r2SCAN+rVV10 with HSE06 band edges gives N on the Te site in GaTeCl (space group Pnnm) (optimal growth conditions for forming the defect) (remark: further charges may be stable) an E_form (E_F at midgap) of 1.79 eV. DFT-r2SCAN predicts that Sr₂Cu₃O₅ (space group Cmmm) has a calculated minimum direct band gap of 0.99 eV.